First-principles data

SFRO (100) (I4/m, tetragonal), film thickness 11.0 Å by BLYP (remark: doubtful) → density of states within about 0.2 eV of the Fermi energy 0.252 states/eV per atom, spin polarisation near the Fermi level -94.18 %, largest on-site spin moment 3.448 μ_B
Ba₂InTe₄ (001) (P2₁/m, monoclinic), film thickness 9.3 Å by r2SCAN meta-GGA → density of states within about 0.2 eV of the Fermi energy 0.070 states/eV per atom
ZrTiB4 (P6/mmm), (11-20) surface, 9.3 Å film by DFT (PBEsol) → density of states within about 0.2 eV of the Fermi energy 0.481 states/eV per atom
Ti2TaZn (P4/mmm), (110) surface, 6.8 Å film by AM05 (remark: doubtful: the cells may differ in a second way, such as a distortion that only some of them made, so their differences needn't come from the stated change) → density of states within about 0.2 eV of the Fermi energy 1.295 states/eV per atom
ZrMoN (110) (P4/nmm, tetragonal), film thickness 9.0 Å by r2SCAN meta-GGA → density of states within about 0.2 eV of the Fermi energy 0.385 states/eV per atom
Sr₃Zn₂Sn₄, thin (110)-oriented layer, roughly 9 angstroms thick, using the ordered phase's crystallographic axes, outermost tin atoms replaced by lead by DFT (PBEsol) → density of states within about 0.2 eV of the Fermi energy 0.523 states/eV per atom
Pt₃Zn₂, thin (0001)-oriented layer, ≈11-Å-thick layer, film plane {111} in the underlying cubic frame, outermost Pt exchanged for Ir by SCAN+rVV10 → density of states within about 0.2 eV of the Fermi energy 0.745 states/eV per atom
CoCu2 (P2/m), (001) surface, 12.3 Å film by DFT (PBEsol) → density of states within about 0.2 eV of the Fermi energy 1.014 states/eV per atom, spin polarisation near the Fermi level -65.12 %, largest on-site spin moment 1.622 μ_B